We ran r2SCAN on the Si-O pair (Si$_{N}$–O$_{i}$) in β-trisilicon tetranitride (remark: Si_N–O_i(+1) can rearrange into a lower defect; the host may rearrange around Si_N–O_i(+1); Si_N–O_i can rearrange into a lower defect) and found that its transition level above valence band (+1/-1) is 1.67 eV.
We ran r2SCAN on the La-H pair (La$_{Zr}$–H$_{i}$) in zircon (ZrSiO$_{4}$) and found that its transition level above valence band (0/-2) is 4.10 eV.